Calculated properties

Task: estimate the harmonic transition-state theory on r2SCAN+rVV10//rev-vdW-DF2 result for CHCHCHCCHCH(a) → CHCHCCH(a) + C2H2(a) on the ruthenium (10-11) surface (remark: the same calculation in rev-vdW-DF2 missed its lab check on barriers).
Answer: base-10 logarithm of the forward reaction rate constant in s⁻¹ at 200 °C 5.7, base-10 logarithm of the forward reaction rate constant in s⁻¹ at 300 °C 7.1, base-10 logarithm of the forward reaction rate constant in s⁻¹ at 400 °C 8.0 and log10 of the site-normalized backward rate constant in s⁻¹ at unit coverages, 300 °C 3.2

Task: estimate the harmonic transition-state theory on RPBE//rev-vdW-DF2 result for CHCHCC(a) → C2H2(a) + C2(a) on the molybdenum (321) surface.
Answer: base-10 logarithm of the forward reaction rate constant in s⁻¹ at 200 °C 3.5, base-10 logarithm of the forward reaction rate constant in s⁻¹ at 300 °C 5.2, base-10 logarithm of the forward reaction rate constant in s⁻¹ at 400 °C 6.3 and log10 of the site-normalized backward rate constant in s⁻¹ at unit coverages, 300 °C -0.9

Task: estimate the harmonic transition-state theory on rev-vdW-DF2 result for the reaction COOH* → CO* + OH* on Rh(111) (remark: this method missed its lab check on barriers).
Answer: base-10 logarithm of the forward reaction rate constant in s⁻¹ at 200 °C 8.4, base-10 logarithm of the forward reaction rate constant in s⁻¹ at 300 °C 9.3, base-10 logarithm of the forward reaction rate constant in s⁻¹ at 400 °C 10.0 and log10 of the site-normalized backward rate constant in s⁻¹ at unit coverages, 300 °C 3.7

Q: What does harmonic transition-state theory on optB88-vdW//rev-vdW-DF2 give for CCCCC* → CCCC* + C* on Ir(111) (remark: the same calculation in rev-vdW-DF2 missed its lab check on barriers)?
A: The base-10 logarithm of the forward reaction rate constant in s⁻¹ at 200 °C is -2.8, the base-10 logarithm of the forward reaction rate constant in s⁻¹ at 300 °C is -0.1, the base-10 logarithm of the forward reaction rate constant in s⁻¹ at 400 °C is 1.8 and the log10 of the site-normalized backward rate constant in s⁻¹ at unit coverages, 300 °C is 0.6.